Computed values

PdCo3Fe4B4 [Amm2, #38], shear strain of +1.8% between the [100] and [010] directions / BEEF-vdW / total magnetic moment per atom 0.87 μB/atom